Computed values

[r2SCAN+rVV10] glassy Te₂₃.₂O₅₈.₉Li₁₀.₇Zn₇.₁ (remark: a learned potential made the glass): minimum thermal conductivity at 300 K (Cahill-Pohl model) = 0.60 W m-1 K-1, Cahill-Pohl minimum thermal conductivity at high temperature = 0.63 W m-1 K-1, speed of sound (longitudinal) = 3.23 km/s, shear wave velocity = 1.78 km/s
[r2SCAN+rVV10] glassy Zr₂₀.₁Ta₁₁.₃O₆₈.₆ (remark: a learned potential made the glass): minimum thermal conductivity at 300 K (Cahill-Pohl model) = 0.94 W m-1 K-1, Cahill-Pohl minimum thermal conductivity at high temperature = 1.1 W m-1 K-1, speed of sound (longitudinal) = 5.04 km/s, shear wave velocity = 2.64 km/s
[r2SCAN+rVV10] glassy Si₀.₄₅₆C₀.₅₄₄:H (21 at.% H, 2.476 g/cm3) (remark: a learned potential made the glass): minimum thermal conductivity at 300 K (Cahill-Pohl model) = 1.7 W m-1 K-1, Cahill-Pohl minimum thermal conductivity at high temperature = 2.6 W m-1 K-1, speed of sound (longitudinal) = 9.84 km/s, shear wave velocity = 6.16 km/s
[r2SCAN+rVV10] glassy germanium-silicon-tellurium (22 at.% Ge, 25 at.% Si and 53 at.% Te) (remark: a learned potential made the glass; its conductivities tend to be high): minimum thermal conductivity at 300 K (Cahill-Pohl model) = 0.31 W m-1 K-1, Cahill-Pohl minimum thermal conductivity at high temperature = 0.31 W m-1 K-1, speed of sound (longitudinal) = 2.67 km/s, shear wave velocity = 1.49 km/s
[r2SCAN+rVV10] amorphous Si77Ca23 oxide (remark: a learned potential made the glass): minimum thermal conductivity at 300 K (Cahill-Pohl model) = 1.0 W m-1 K-1, Cahill-Pohl minimum thermal conductivity at high temperature = 1.2 W m-1 K-1, speed of sound (longitudinal) = 5.54 km/s, shear wave velocity = 3.29 km/s
[r2SCAN+rVV10] glassy Ga₁₄.₃Sn₉.₅In₇.₉Zn₇.₉O₆₀.₃ (remark: a learned potential made the glass): minimum thermal conductivity at 300 K (Cahill-Pohl model) = 0.95 W m-1 K-1, Cahill-Pohl minimum thermal conductivity at high temperature = 1.1 W m-1 K-1, speed of sound (longitudinal) = 5.14 km/s, shear wave velocity = 2.63 km/s
[r2SCAN+rVV10] glassy germanium-arsenic-selenium (41 at.% Ge, 25 at.% As and 34 at.% Se) (remark: a learned potential made the glass; its conductivities tend to be high): minimum thermal conductivity at 300 K (Cahill-Pohl model) = 0.40 W m-1 K-1, Cahill-Pohl minimum thermal conductivity at high temperature = 0.41 W m-1 K-1, speed of sound (longitudinal) = 3.07 km/s, shear wave velocity = 1.71 km/s
[r2SCAN+rVV10] glassy Al₂₂.₂P₁₀.₆Si₂.₅O₆₄.₇ (remark: a learned potential made the glass): minimum thermal conductivity at 300 K (Cahill-Pohl model) = 1.3 W m-1 K-1, Cahill-Pohl minimum thermal conductivity at high temperature = 1.6 W m-1 K-1, speed of sound (longitudinal) = 6.96 km/s, shear wave velocity = 3.95 km/s
[r2SCAN+rVV10] glassy Hf₁₉.₂Lu₁₇O₆₃.₈ (remark: a learned potential made the glass): minimum thermal conductivity at 300 K (Cahill-Pohl model) = 0.84 W m-1 K-1, Cahill-Pohl minimum thermal conductivity at high temperature = 0.92 W m-1 K-1, speed of sound (longitudinal) = 4.48 km/s, shear wave velocity = 2.36 km/s
[r2SCAN+rVV10] glassy SiC₈.₃N₀.₇ (3.096 g/cm3) (remark: a learned potential made the glass; the glass is under strong stress): minimum thermal conductivity at 300 K (Cahill-Pohl model) = 1.9 W m-1 K-1, Cahill-Pohl minimum thermal conductivity at high temperature = 4.4 W m-1 K-1, speed of sound (longitudinal) = 13.6 km/s, shear wave velocity = 8.10 km/s
[r2SCAN+rVV10] amorphous Al56Lu33Si11 oxynitride with 50% N (remark: a learned potential made the glass): minimum thermal conductivity at 300 K (Cahill-Pohl model) = 1.1 W m-1 K-1, Cahill-Pohl minimum thermal conductivity at high temperature = 1.3 W m-1 K-1, speed of sound (longitudinal) = 6.06 km/s, shear wave velocity = 3.32 km/s
[r2SCAN+rVV10] amorphous Ti88Al12 oxide (remark: a learned potential made the glass): minimum thermal conductivity at 300 K (Cahill-Pohl model) = 1.2 W m-1 K-1, Cahill-Pohl minimum thermal conductivity at high temperature = 1.5 W m-1 K-1, speed of sound (longitudinal) = 6.46 km/s, shear wave velocity = 3.49 km/s